| Crystal | Space group | Functional | Electrons per atom (filled shells, Al 3p) | Band centre from the Fermi level (filled shells, Al 3p) [eV] |
|---|---|---|---|---|
| Al₅Sr₃ | P6₃/mmc | r2SCAN meta-GGA | 2.6 | -2.23 |